Simulation summary

MACE-MPA-0 (machine-learned potential) gives the V<sub>Pt</sub><sup>0</sup> defect in CuPt<sub>2</sub>Y<sub>3</sub>Mg<sub>3</sub> (space group P31m) (27-atom cell, from the pure elements) a defect formation energy of 3.06 eV.
LDA gives the Ta<sub>Pt</sub><sup>0</sup> defect in PtTa (space group P4/nmm) (32-atom cell, Pt-rich) (remark: doubtful: it includes the strain energy of another functional's geometry) a defect formation energy of 3.21 eV.
r2SCAN predicts that the V<sub>Ge</sub><sup>0</sup> defect (site 2 of 2) in Ge<sub>4</sub>HfSnO<sub>8</sub> (space group P2/m) (42-atom cell, from the pure elements) has a defect formation energy of 1.34 eV.
r2SCAN+rVV10 gives a neutral Zn-on-Cr antisite in ZnCr2Te4 (space group Fd-3m) (28-atom cell, from the pure elements) a defect formation energy of 0.91 eV.